Simulation summary

Formula	Space group	Case	Theory	Remark	Highest optical phonon frequency at Γ [cm^-1]
AlGa2N2Sb	Cm	-	r2SCAN meta-GGA	without LO-TO splitting	713
Ga2V2Y	I4/mmm	under 10 GPa pressure	HSE06 hybrid DFT	without LO-TO splitting	301